## amorphous Ga-Zn oxide (Ga:Zn = 2:1), Ga atom (bonded to 4 O; 3.72 Å from the defect) at interstitial H (charge +1; as a hydroxyl; nearest metals Ga at 2.2 Å, Ga at 2.4 Å, Ga at 2.6 Å, Ga at 3.1 Å and Zn at 3.3 Å)
r2SCAN meta-GGA results
remark: such values missed their lab check; a learned potential made the glass
⁷¹Ga quadrupole coupling constant (C_Q): 24.4 MHz
quadrupolar asymmetry: 0.62